formula	functional	remark	result
ZrO2–IrSi3 interface	r2SCAN with HSE06 band edges	a learned potential made the glass; doubtful	p-type Schottky barrier 4.084 eV
amorphous Nb0.9Zr0.1O2.45 on monolayer WSe2	dielectric-dependent PBE0	a learned potential made the glass; this method failed its lab check	calculated electronic band gap of the insulating layer 5.380 eV
tetragonal Nd2O2Te(101) covered by tetragonal Ga2Te5(100)	r2SCAN+rVV10	-	interface separation energy 0.37 J/m2; shortest interfacial contact distance 3.29 Å; potential step due to the interface dipole 1.36 eV
monolayer InSe stacked on monolayer PtSSe	HSE06 with r2SCAN's spin-orbit shift	-	calculated band gap of PtSSe 2.111 eV; calculated band gap of InSe 2.388 eV